At the DFT-PBEsol level, monoclinic zinc metatitanate (C2/m) shows a calculated band gap of 3.02 eV. As measured, ZnTiO3 (R-3) has a band gap of 3.1 eV.

At the DFT-PBE level, hexagonal Lu3Mn3Ga2Si (P-6) (spin polarisation off) shows a calculated band gap of 0.00 eV.